Crystal  Symmetry  Case  Theory  Result  experiment
trigonal Ti-Rh-Al compound Ti2RhAl3  P3m1  -  PET-OMAD-S (machine-learned potential)  minimum optical phonon frequency ω_min at the Γ point (imaginary modes negative) 77.31 1/cm  -
monoclinic MgHg2S3 (magnesium mercury sulfide)  Cc  uniaxial strain ε = +2.4% along [010]  r²SCAN  minimum optical phonon frequency ω_min at the Γ point (imaginary modes negative) 22.23 1/cm  -
In3Al2P2As3  R3m  +0.5% biaxial strain in the (0001) plane  r²SCAN  minimum optical phonon frequency ω_min at the Γ point (imaginary modes negative) 37.53 1/cm  -
tetragonal Mn2B (manganese boride)  I4/mcm  -  PBEsol  minimum optical phonon frequency ω_min at the Γ point (imaginary modes negative) 243.3 1/cm  -
cubic SrTiO3  Pm-3m  +3.38% shear, axes [110] and [001]  PBEsol  minimum optical phonon frequency ω_min at the Γ point (imaginary modes negative) -100.5 1/cm; direction-averaged optical dielectric constant 6.321; long-wavelength index of refraction (isotropic average) 2.514  unstrained SrTiO3 (Pm-3m): refractive index = 2.49 (average index); unstrained SrTiO3 (perovskite, Pm-3m): electronic permittivity = 5.2
InGeS3  C2/m  -  r2SCAN+D3(BJ)  minimum optical phonon frequency ω_min at the Γ point (imaginary modes negative) 36.54 1/cm  -
NbMo2C2  R-3m  -  PBEsol  minimum optical phonon frequency ω_min at the Γ point (imaginary modes negative) 115.3 1/cm  -
orthorhombic SrP (strontium phosphide)  Immm  constrained to the SrAs lattice  PBEsol  minimum optical phonon frequency ω_min at the Γ point (imaginary modes negative) 104.6 1/cm  -